* Ga3Al2As2Sb3 (Cm), neutral Sb-on-Al antisite (next to 4 Sb), 30-atom cell: r²SCAN (remark: doubtful) total magnetization of the cell 0.249 μ_B, maximum atom-resolved spin moment 0.052 μ_B
* HfZrSnSe6 (P3m1), Sc substituting for Zr, 1 in 4: LDA (remark: doubtful) total magnetization of the cell 0.002 μ_B, maximum atom-resolved spin moment 0.000 μ_B
* K2Ag2SiGeO6 (C2), Ni substituting for Ag (site 2 of 2), 1 in 6: PBEsol total magnetization of the cell 1 μ_B, maximum atom-resolved spin moment 0.823 μ_B
* ZnMg2SSe2 (I-4m2), As atom occupying a Zn lattice site, 11.1% As doping: r²SCAN total magnetization of the cell 1 μ_B, maximum atom-resolved spin moment 0.326 μ_B
* AgLaO2 (P63/mmc), neutral Ag vacancy, 32 atoms/cell: PBE total magnetization of the cell 0.934 μ_B, maximum atom-resolved spin moment 0.093 μ_B
* Sn4S7Se (Pm), N atom occupying a S lattice site (site 7 of 7), on 1 of 14 sublattice sites: PBE+D3(BJ) (remark: doubtful) total magnetization of the cell 0.999 μ_B
* CdMg3S4 (R3m), In atom occupying a Cd lattice site, biaxial ε_∥ = -1.5% on (111), doping level 1/4: HSE06 (remark: doubtful) total magnetization of the cell 0.957 μ_B
* GaN (P63mc), Cd substituting for Ga, under +4.5% of biaxial strain in the (0001) plane, 1 in 18: PBEsol (remark: doubtful: the moment doesn't fit the electron count, so bands are partly filled on this k-mesh) total magnetization of the cell 0.823 μ_B, maximum atom-resolved spin moment 0.086 μ_B
* InP, Pb atom occupying an In lattice site, on 1 of 27 sublattice sites: RPBE (remark: doubtful) total magnetization of the cell 0.498 μ_B, maximum atom-resolved spin moment 0.070 μ_B
* kyanite (Al2SiO5) (P-1), neutral Al vacancy (site 4 of 4), 32-atom cell: vdW-DF-cx total magnetization of the cell 3 μ_B, maximum atom-resolved spin moment 0.564 μ_B
* Al2Cu3Co (R-3m), Pt atom occupying a Cu lattice site (8-fold site), 16.7% Pt doping: PBEsol (remark: doubtful) total magnetization of the cell 1.215 μ_B
* GaSc4Al2N7 (I4mm), C substituting for N (site 7 of 7), 14.3% C: PBE (remark: doubtful) total magnetization of the cell 0.315 μ_B, maximum atom-resolved spin moment 0.096 μ_B
* Sc5GaN6 (P-6m2), neutral Sc vacancy (site 2 of 3), 36 atoms/cell: PBEsol (remark: doubtful) total magnetization of the cell 0.981 μ_B
* C, N substituting for C in a sheet, 1 in 32: PBEsol (remark: doubtful: the moment doesn't fit the electron count, so bands are partly filled on this k-mesh) total magnetization of the cell 0.500 μ_B, maximum atom-resolved spin moment 0.021 μ_B
* α-Ge3N4, neutral N self-interstitial, 28 atoms/cell: PBE+D3(BJ) total magnetization of the cell 1 μ_B, maximum atom-resolved spin moment 0.320 μ_B
* ZnF2 (Pbcn), neutral F vacancy, 24-atom cell: PBE (remark: doubtful) total magnetization of the cell 0.000 μ_B, maximum atom-resolved spin moment 0.000 μ_B